At the DFT (LDA) level, AlTe (C2/m) shows an atomic volume of 30.0 A^3/atom. At the MS-PBEl level, MoPt (P4/nmm) shows a formation energy per atom of -0.25 eV per atom. At the r2SCAN+D4 level, Rb3SeO4H (P-43m) (with the lattice vectors of Cs3SeO4H) shows a static dielectric constant κ of 9.2. At the DFT-HSE06 level, CaFeOS (P2_1) (-2.4% biaxial strain parallel to (100)) shows a highest Γ-point phonon frequency of the simulation cell of 596.4 cm⁻¹, a largest on-site spin moment of 3.299 μ_B, a ΔE vs. the undeformed cell of 9.159 meV/atom and an average in-plane stress (tensile positive) of -3.438 GPa.